{"formula": "ZnPbSSe", "sg": "P3m1, trigonal", "case": "ε_[0001] = -1.5%, uniaxial", "xc": "HSE06@PBE", "calculated smallest direct gap [eV]": 0.994}
{"formula": "WTiO4", "sg": "Pmn21", "case": "+2% biaxial strain in the (001) plane", "xc": "PET-OMAD-S (machine-learned potential)", "volume [Å³ per atom]": 10.9}
{"formula": "ordered Sn0.5Si0.5O2", "sg": "Pmn21, orthorhombic", "case": "ε_biax = -1% in the (001) plane", "xc": "r2SCAN", "calculated smallest direct gap [eV]": 2.566}
{"formula": "WMg2GeO6", "sg": "R3, rhombohedral", "xc": "mBJ", "calculated band gap [eV]": 2.11}
{"formula": "Ge7Si", "sg": "Pmn21", "xc": "r2SCAN", "formation energy [eV per atom]": 0.02}
{"formula": "Co3Cu2", "sg": "C2/m", "case": "-0.8% biaxial strain in the (100) plane", "xc": "AM05", "density of states within about 0.2 eV of the Fermi level [states/eV per atom]": 1.083, "spin polarisation near the Fermi level [%]": -68.22, "largest spin moment on one atom [μB]": 1.541, "energy relative to the unstrained cell [meV/atom]": 1.045, "mean in-plane stress, positive in tension [GPa]": -1.938}
{"formula": "cobalt nickel ruthenium silicide CoNi2RuSi4", "sg": "Pm, monoclinic", "case": "at a pressure of 6 GPa", "xc": "PBEsol", "density of states within about 0.2 eV of the Fermi level [states/eV per atom]": 0.381, "spin polarisation near the Fermi level [%]": -28.23, "largest spin moment on one atom [μB]": 0.238}
{"formula": "indium aluminum selenide InAlSe3", "sg": "R-3c, rhombohedral", "case": "at a pressure of 8 GPa", "xc": "HSE06", "calculated smallest direct gap [eV]": 1.080}